First-principles data

tetragonal Y₂Ag₃ (space group I4/mmm, tetragonal) by rev-vdW-DF2 -> DOS near EF (about ±0.2 eV) 0.670 states/eV per atom
YNi3Cu2 (space group P6/mmm), -0.75% biaxial strain in the (0001) plane by LDA -> DOS near EF (about ±0.2 eV) 0.667 states/eV per atom
MnRh2 (space group C2/m), on the lattice of MnPd2 by r²SCAN -> DOS near EF (about ±0.2 eV) 1.092 states/eV per atom, spin polarisation in the vicinity of the Fermi level 35.34 %, largest atomic spin magnetic moment 4.068 μB
rhombohedral Nb₂CuC (space group R3̄m, rhombohedral) by r²SCAN -> DOS near EF (about ±0.2 eV) 0.594 states/eV per atom, mean carrier speed at the Fermi energy 3.940 10⁵ m/s
HfZrMoRh (space group P4mm) by PBEsol -> DOS near EF (about ±0.2 eV) 0.823 states/eV per atom, mean carrier speed at the Fermi energy 3.391 10⁵ m/s, Voigt–Reuss–Hill shear modulus 58.27 GPa, polycrystalline Young's modulus (Hill) 157.8 GPa, second-order elastic constant C11 239.5 GPa, second-order elastic constant C12 177.7 GPa
LaZrCu2Ga2 (space group P-6m2) by r2SCAN+D3(BJ)+SOC -> DOS near EF (about ±0.2 eV) 0.909 states/eV per atom
BaHfRuAs2 (space group I-4m2) by HSE06 -> DOS near EF (about ±0.2 eV) 0.427 states/eV per atom
orthorhombic NbMo₃ (space group Immm, orthorhombic) by HSE03 -> DOS near EF (about ±0.2 eV) 0.390 states/eV per atom, mean carrier speed at the Fermi energy 8.301 10⁵ m/s
orthorhombic HfTaB₄ (space group Pmmm, orthorhombic), at the lattice parameters of HfZrB₄ by optB88-vdW -> DOS near EF (about ±0.2 eV) 0.266 states/eV per atom
tetragonal Zr₅Ag (space group P4/mmm, tetragonal) by PBEsol -> DOS near EF (about ±0.2 eV) 1.040 states/eV per atom, Voigt–Reuss–Hill shear modulus 38.39 GPa, polycrystalline Young's modulus (Hill) 102.3 GPa, second-order elastic constant C11 156.1 GPa, second-order elastic constant C12 53.34 GPa, second-order elastic constant C13 91.17 GPa
trigonal CoAuCu (space group P3m1, trigonal), biaxially strained by +3% in the (112̄0) plane by LDA -> DOS near EF (about ±0.2 eV) 1.075 states/eV per atom, mean carrier speed at the Fermi energy 3.073 10⁵ m/s, spin polarisation in the vicinity of the Fermi level -70.15 %, largest atomic spin magnetic moment 1.676 μB
YScIn6 (space group P4/mmm) by MS0 -> DOS near EF (about ±0.2 eV) 0.513 states/eV per atom
orthorhombic Ag₅Pt (space group Pmmm, orthorhombic) by r2SCAN+SOC -> DOS near EF (about ±0.2 eV) 0.289 states/eV per atom
rhombohedral TiTaW₂Mo₄ (space group R3̄m, rhombohedral) by PBEsol -> DOS near EF (about ±0.2 eV) 0.589 states/eV per atom, Voigt–Reuss–Hill shear modulus 104.6 GPa, polycrystalline Young's modulus (Hill) 276.9 GPa, second-order elastic constant C11 394.2 GPa, second-order elastic constant C12 186.8 GPa, second-order elastic constant C13 202.1 GPa
NaCl-type cadmium(II) selenide, biaxially strained by +2.4% in the (110) plane by MS2 -> DOS near EF (about ±0.2 eV) 0.158 states/eV per atom, mean carrier speed at the Fermi energy 3.556 10⁵ m/s, strain energy per atom 8.724 meV atom⁻¹, average in-plane stress (tensile positive) 2.580 GPa
trigonal Pd₃In₂ (space group P3̄m1, trigonal) by WC -> DOS near EF (about ±0.2 eV) 0.481 states/eV per atom
tetragonal InNi₂Sn (space group P4/mmm, tetragonal), at the lattice parameters of PdNi₂Sn by PBEsol -> DOS near EF (about ±0.2 eV) 0.435 states/eV per atom, mean carrier speed at the Fermi energy 6.103 10⁵ m/s, largest atomic spin magnetic moment 0.000 μB, Drude plasma energy ħω_p averaged over directions 6.336 eV, basal-plane Drude plasma energy ħω_p 6.062 eV, Drude plasma frequency for light polarized along c 6.851 eV
cubic TaNi₂Ga (space group Fm3̄m, cubic) by r²SCAN -> DOS near EF (about ±0.2 eV) 0.513 states/eV per atom, mean carrier speed at the Fermi energy 3.910 10⁵ m/s, Drude plasma energy ħω_p averaged over directions 4.187 eV, product of resistivity and electron mean free path, averaged over directions 12.35 10⁻¹⁶ Ω m²
tetragonal TlPd₅As (space group P4/mmm, tetragonal) by HSE06 -> DOS near EF (about ±0.2 eV) 0.133 states/eV per atom
orthorhombic CaLuGaSi (space group Amm2, orthorhombic), at the lattice parameters of CaLaGaSi by HSE03 -> DOS near EF (about ±0.2 eV) 0.527 states/eV per atom
SnGe (space group Cmcm), on the lattice of AlGe by optB88-vdW -> DOS near EF (about ±0.2 eV) 0.450 states/eV per atom, mean carrier speed at the Fermi energy 11.36 10⁵ m/s
Hf2TiSe3Te3 (space group P3m1) by rev-vdW-DF2 -> DOS near EF (about ±0.2 eV) 0.279 states/eV per atom
AuZn5 (space group P-62m) by MS-B86bl -> DOS near EF (about ±0.2 eV) 0.166 states/eV per atom
hexagonal LuIr₃B₂ (space group P6/mmm, hexagonal) by optB88-vdW -> DOS near EF (about ±0.2 eV) 0.326 states/eV per atom